Computed values

## N vacancy near the interface of SiO2 on polar GaN surfaces, 1.3 Å into the GaN from interface 1, the Ga face, (0001), of GaN against SiO2, total charge +1, reaction: the N vacancy + H2 → 2 H on its cations
r2SCAN + harmonic transition-state theory results
remark: one path at one site in one model; only H's modes are counted; no tunnelling; not checked against measurements
hydrogen-to-deuterium isotope effect on the forward reaction rate at 125 °C: 2.1
hydrogen-to-deuterium isotope effect on the forward reaction rate at 400 °C: 2.0
kH/kD for the reverse reaction at 125 °C: 1.2
kH/kD for the reverse reaction at 400 °C: 1.3

## reaction AlCpI2* → AlI2* + (Cp)* on Al-terminated θ-CuAl2(001)
optB88-vdW//rev-vdW-DF2 results
remark: the same calculation in rev-vdW-DF2 missed its lab check; an adsorbate has partly split
forward activation barrier from the adsorbed reactant: 0.44 eV

## [Sn(OH)6]²⁻ + H4SiO4 ⇌ [Sn(H3SiO4)(OH)5]²⁻ + H2O in water, ligand, in any protonation state: silicate
ωB97M-V/C-PCM//B3LYP-D4 with no outer waters results
remark: not checked against measurements, and ωB97M-V/SMD's mean absolute error on binding constants is 8.1 log units
log_10 K (25 °C): 8.8

## Si(100)-(2×1):H with one H bonded to each Si of every dimer, band of the antisymmetric Mo-O stretch of O bonded to Mo (one mode per cell) at the reacting site after the step Si-H* + MoO2Cl2 → Si-MoO2Cl* + HCl, 1.2 nm² supercell
r2SCAN+rVV10 results
remark: the product may have lower forms
harmonic vibrational wavenumber ν̃: 969 cm^-1
harmonic frequency of the deuterated isotopologue (D replacing H): 969 cm^-1

## gas-phase protolysis Ir(MeCp)(chd) + N2H4 → Ir(NH2NH)(chd) + MeCpH, MeCpH: 1-methylcyclopentadiene, chd: 1,3-cyclohexadiene
ωB97M-V//ωB97X-D3(BJ) results
Eckart tunneling coefficient of the highest-lying transition state at 100 °C: 1
Eckart tunneling coefficient of the highest-lying transition state at 200 °C: 1
Eckart tunneling coefficient of the highest-lying transition state at 300 °C: 1
Eckart tunneling coefficient of the highest-lying transition state at 400 °C: 1

## carborundum (F-43m, #216), silicon vacancy in the silicon core of the Lomer dislocation, Burgers vector 1/2⟨110⟩, line along ⟨110⟩, glide plane (001), core structure: 5/7 ring, one defect per 12.3 Å of line
r2SCAN results
remark: this method missed its lab check in Si; the crystal between the cell's cores is strongly sheared; a neighbour fills the vacancy at the core or in the bulk
defect–dislocation binding energy at midgap EF, q = +1 at the core and q = +2 in the bulk, positive for attraction: 3.19 eV
binding energy to the dislocation in charge state +2 (positive = attractive): 2.97 eV
binding energy to the dislocation in charge state +1 (positive = attractive): 3.36 eV

## pyridine adsorbed on hydroxylated monoclinic HfO2(-111), with 2.3 terminal OH, 2.3 bridging OH and 2.3 H2O per nm², molecular adsorption, coverage 0.76 nm⁻²
rev-vdW-DF2//r2SCAN+rVV10 results
remark: not checked against measurements
adsorption energy, defined as E(adsorbate/surface) − E(surface) − E(free adsorbate): -1.08 eV

## CF adsorbed on a free monolayer of MoS2, coverage 0.72 per nm², intact
r2SCAN+rVV10 results
remark: not checked against measurements
adsorption energy, defined as E(adsorbate/surface) − E(surface) − E(free adsorbate): -0.62 eV

## F occupying the oxygen site in underdense a-InGaZnO4 (ρ = 5.24 g cm⁻³), on a threefold-coordinated O site with Ga (1.84, 1.84 Å) and Zn (2.04 Å) neighbors in the pristine host
HISS results
remark: a learned potential made the glass; not checked against measurements; one site in one model; the ion has left its site, so it's more like an interstitial near a neutral vacancy
(+/-) defect level below the bottom of the conduction band: -0.17 eV

## SiGe:P (F-43m, N_P = 2.2×10²⁰ cm⁻³, 0.926% of Si sites), ordered alloy, neutral dopants in a periodic supercell, undoped r2SCAN lattice parameters, without SOC
TASK on r2SCAN geometries results
remark: not checked against measurements
Fermi level position above the CBM: 0.097 eV

## zincblende zinc monoselenide, Ga_Zn center, chemical potentials referenced to the elemental phases
HSE06 results
remark: not checked against measurements
defect formation energy with EF halfway between the VBM and CBM: 0.36 eV
energetically most favorable charge state, Fermi level halfway between VBM and CBM: 1 e
ΔEf(q = +1) with the Fermi energy at the VBM: -0.85 eV

## dissociation of adsorbed cyclo[C(CHCH)CHCHCHCH] into cyclo[C(CHC)CHCHCHCH]* and H* on Ru(10-11)
RPBE//rev-vdW-DF2 results
forward activation barrier from the adsorbed reactant: 0.44 eV

## hydroxylated β-Ga2O3(010), with 5.8 terminal OH and 5.8 bridging OH per nm², etch step *Ga + *OH + HF(g) → *Ga-F + H2O(g) (HF turning OH into H2O), 1.37 nm² supercell
RPBE//r2SCAN+rVV10 results
remark: not checked against measurements
reaction barrier measured from the adsorbed initial state: 0.26 eV
saddle-point energy relative to the separated-reactant asymptote: -0.28 eV
reverse barrier height measured from the adsorbed product state: 0.37 eV

## alpha-aluminum(III) oxide, N_i center, charge +1, spin 1, about C1 symmetry, nucleus: N with 1 O at 1.26 Å and 2 Al at 1.90 to 2.15 Å, part of the defect and with the most spin
HSE06 results
remark: a lower, rearranged state exists; the ground state is unsure
p-projected spin magnetization within the atom's PAW sphere: 0.826 electrons

## W native oxide, modeled as a-WO3 with 4.1 OH/nm², reaction O-H* + hexyne → O-(hexyne·H)* (hexyne = 3-hexyne), 1.46 nm² surface unit cell
rev-vdW-DF2//r2SCAN+rVV10 results
remark: not checked against measurements; one patch of a glass that a learned potential made
ΔE_rxn (separated reactants → adsorbed products, surface annealed): -1.70 eV

## an isolated pair of neutral Ni and Ba atoms, lowest electronic state found
scalar-relativistic r2SCAN results
ε_HOMO(R = 0.7 Å): -2.22 eV
ε_HOMO(R = 0.8 Å): -2.62 eV
ε_HOMO(R = 0.9 Å): -2.99 eV
ε_HOMO(R = 1 Å): -3.22 eV
ε_HOMO(R = 1.1 Å): -3.23 eV
ε_HOMO(R = 1.2 Å): -3.19 eV

## N2H4 on Ir(111) in the presence of preadsorbed acac (3.1 ligands/nm²), 1.61 nm² cell, acac: acetylacetonate
optB88-vdW//rev-vdW-DF2 results
remark: the same calculation in rev-vdW-DF2 missed its lab check on clean surfaces; the layer rearranges into a higher form than its reference, and a lower one may exist; the layer has a lower arrangement that the search missed; the search may have missed a lower arrangement of the layer
energy of adsorption (negative = exothermic): -1.46 eV

## zirconium(III) nitride (Fm-3m, #225), self-supporting film (orientation (100), thickness 0.23 nm), 1-atomic-layer slab
PBEsol on rescaled r2SCAN geometries results
remark: this method missed its lab check on elements' work functions
work function: 3.82 eV

## tetragonal (P42/nmc) Hf0.5Zr0.5O2 with Gd on 6.25% of the cation sites and compensating vacancies on 1.56% of the O sites, clamped to the polar phase's (001) plane at +1% biaxial strain, in its own lowest orientation, one quasi-random Hf15Zr15Gd2O63 cell
PBEsol results
remark: the same calculation in r2SCAN+rVV10 missed its lab check; the tetragonal cell is distorted, and is tetragonal only on average
energy above the polar Pca2_1 film: 25.4 meV per formula unit

## tantalum(III) nitride (P-6m2, #187), nickel impurity atoms dissolved, rich limits from the elemental reference phases or the onset of spontaneous vacancy formation, neglecting secondary compound phases
r2SCAN results
remark: not checked against measurements
equilibrium interstitial diffusion activation energy Q in the Ta-rich limit, measured from its lowest-energy site: 7.32 eV
equilibrium interstitial diffusion activation energy Q in the N-rich limit, measured from its lowest-energy site: 9.97 eV

## OH-terminated amorphous Ta2O5 (4.7 OH nm⁻²), HfCl4 adsorbed on a full inhibitor layer of trimethoxy(propyl)silane (bound by Si(nPr)(OMe)3 + H* → SiC5H13O2* + CH4O; 1.6 per nm²), less one molecule per cell,, 1.27 nm² surface unit cell
HSE06-D3(BJ)//r2SCAN+rVV10 results
remark: not checked against measurements; one patch of a glass that a learned potential made; the slab has a lower form
energy of molecular adsorption, with negative values meaning bound: -1.94 eV

## monoclinic HfO2(001) on amorphous SiO2, Hf atom (bonded to 5 O at 1.97 to 2.17 Å; 2.3 Å from the defect's centre; 1.2 Å into the monoclinic HfO2 from the interface) at an O vacancy (charge +2; 0.5 Å into the monoclinic HfO2 from the interface) in a stack
r2SCAN ΔSCF on HSE06 geometries results
remark: atoms' shifts narrowly missed their lab check; one small model of the interface; atoms move off their sites; the frozen core made Hf's shifts 21% too large in test molecules
Hf 4f core-electron binding energy (CEBE) minus its mean inside the monoclinic HfO2 without the defect: 1.25 eV

## Zn + Zn system (two neutral atoms in free space), lowest state found, referenced to the free atoms
scalar-relativistic Hartree-Fock results
remark: not checked against measurements
two-body interaction energy at 2 Å separation: 2.591 eV
two-body interaction energy at 2.2 Å separation: 1.507 eV
two-body interaction energy at 2.4 Å separation: 0.933 eV
two-body interaction energy at 2.6 Å separation: 0.615 eV
two-body interaction energy at 2.8 Å separation: 0.402 eV

## organosilicate glass (SiCOH) with two methyl groups to three Si (modelled as Si27C18O45H54), one Ar atom
r2SCAN on r2SCAN+rVV10 geometries results
remark: not checked against measurements; the glass is a bond-switching model
binding energy at the deepest site in the host (free gas as zero, negative if bound, median across 5 cells): -0.06 eV

## the reaction CH2NH* → CH2* + NH* on Ru/Si-terminated CsCl-type RuSi(110)
r2SCAN+rVV10//rev-vdW-DF2 results
remark: the same calculation in rev-vdW-DF2 missed its lab check
forward activation barrier from the adsorbed reactant: 1.45 eV
TS energy vs. gas-phase reactant: 0.05 eV

## short-circuited Pt(001)/BaTiO3(001)/Pt(001) capacitor with a tetragonal P4mm film, 17 cation planes thick, ending in TiO2, fcc Pt strained to fit the film, abrupt single-domain model
TASK on r2SCAN+rVV10 geometries results
remark: the same calculation in HSE06 missed its lab check; carriers spilled into the film in r2SCAN+rVV10, so barriers and fields reflect a pinned band edge, not the interface
Φn (P pointing away from the interface): 0.44 eV
Φn (P pointing toward the interface): -0.30 eV
p-type SBH (polarization away from the interface): 2.17 eV
hole barrier height for polarization directed toward the interface: 2.91 eV

## He + W system (two neutral atoms in free space), different orbitals for different spins, lowest state found
scalar-relativistic r2SCAN results
net unpaired electron count at an internuclear distance of 0.35 Å: 4
net unpaired electron count at an internuclear distance of 0.4 Å: 4
net unpaired electron count at an internuclear distance of 0.45 Å: 4
net unpaired electron count at an internuclear distance of 0.5 Å: 4
net unpaired electron count at an internuclear distance of 0.7 Å: 2
net unpaired electron count at an internuclear distance of 1 Å: 4

## a-InGaZnO (In:Ga:Zn = 4:1:1), O atom (bonded to 3 In and 1 Ga at 2.07 to 2.20 Å), quenched structure 2, no defects
r2SCAN results
remark: such values missed their lab check; a learned potential made the glass
C_Q(¹⁷O): 2.15 MHz
asymmetry parameter of the nuclear quadrupole interaction: 0.48

## wurtzite CdS (P63mc), Ge on Cd's site, in the growth that favours it most, with chemical potentials relative to the elements of 0 eV for Ge and -0.9 eV for Cd
r2SCAN+rVV10 with HSE06 band edges results
remark: not checked against measurements
ΔEf(q = +2) with the Fermi energy at the VBM: -1.72 eV
ΔEf(q = +1) with the Fermi energy at the VBM: -0.31 eV
ΔEf(q = 0) with the Fermi energy at the VBM: 1.10 eV
defect formation energy with EF halfway between the VBM and CBM: 0.51 eV

## freestanding (011)-oriented nonpolar Pbcn ZrO2 thin film with a thickness of 8 cation layers, hkl in the 5.0 × 5.6 × 5.2 Å cell setting, 3 H2O/38 Å² adsorbed on each face
one-shot HSE06 on r2SCAN+rVV10 orbitals and geometries results
remark: the same calculation in r2SCAN+rVV10 missed its lab check; the Pbcn crystal isn't quite a minimum; rough, as the bare film leaves this phase
E_ads per H2O on the clean slab (negative if exothermic): -1.263 eV

## (101) face of alpha-cristobalite SiO2 carrying 4.9 hydroxyls per square nanometre as single silanols, N atom (in C12H34HfN4; bonded to H, 2 C and Hf; donating an H bond to O; N-C 1.48 Å, N-Hf 2.30 Å) of reacted Hf(NEtMe)4 (turned into C12H34HfN4 (with H2 from the slab, on O)), adsorption density 0.61 nm⁻²
HSE06 ΔSCF on r2SCAN+rVV10 geometries results
remark: its lab check passed, but had no case like this; other products may be lower
N 1s binding energy (referenced to the vacuum level of the adsorbate-free surface, calibrated to one measured line): 405.18 eV

## single Pt atom on freestanding monolayer 1H-MoS2 with a V_Mo defect
rev-vdW-DF2 on r2SCAN+rVV10 geometries results
remark: not checked against measurements; leaving the opening costs more
barrier to cross the sheet from its most stable binding site: 0.66 eV